Simulation summary

## rhombohedral intermetallic HfMn3Co3Ru (R-3m)
r²SCAN results
crystal density: 9.80 g/cc
decomposition energy (negative if stable): 158 meV atom⁻¹
E_coh: 4.77 eV atom⁻¹
D(EF): 0.65 per eV per atom

## monoclinic Au4O10Pb2 (C2/m)
r2SCAN+rVV10 results
crystal density: 8.08 g/cc
E_coh: 3.55 eV atom⁻¹